We ran AK13 on NaHSe (Amm2) and found that its ⟨ε_∞⟩ is 2.713 and its long-wavelength refractive index n_∞ averaged over polarisation directions is 1.647.

When GeInSbSe (P3m1) is calculated with r2SCAN+rVV10, the hole eff. mass (directional harmonic avg.) is 0.190 m_e.

When Hf2SSe2Te (P3m1) is calculated with OFR2, the density of electronic states g(E) within roughly 0.2 eV on either side of the Fermi level is 0.198 states/eV per atom.

We ran r²SCAN on MgSnBr6 (R-3, No. 148) ((0001) biaxial strain, ε = +3%) and found that its (0001) out-of-plane strain is -1.857 %.